Computed values

[r2SCAN+rVV10] α-cristobalite SiO₂(101) with a single-silanol surface concentration of 4.9 × 10¹⁴ cm⁻², reaction O-Zr(C5H5)(OH)2* + H2O → O-Zr(OH)3* + CpH (co-reactant's ligand exchange; following O-H* + ZrCp(NMe2)3 → O-Zr(C5H5)(NMe2)2* + HNMe2 and then O-Zr(C5H5)(NMe2)2* + H2O → O-Zr(C5H5)(NMe2)(OH)* + HNMe2 and then O-Zr(C5H5)(NMe2)(OH)* + H2O → O-Zr(C5H5)(OH)2* + HNMe2; the grafted Zr is bonded to one O of the surface), periodic cell with a 1.63 nm² cross section: Hirshfeld atomic charge q of the O reaction center at the transition state = -0.32 e, Hirshfeld atomic charge q of the H reaction center at the transition state = 0.07 e, top of the slab's occupied states referenced to vacuum after the step once any gaseous product has left = -7.62 eV, E_LUMO of the reacted slab vs. vacuum (any gas-phase product removed) = -1.60 eV, reaction-induced change in the cell's outward surface dipole, with any gaseous byproduct removed, relative to the surface before the step = -0.34 e Å